Simulation summary

Calculations on neutral Sn on the Ge site (Sn_Ge) in Sn2GeSi (space group P-4m2) (under +0.5% of biaxial strain in the (001) plane, 32-atom cell, from the pure elements) with DFT (PBEsol) yield an energy of formation of 0.11 eV.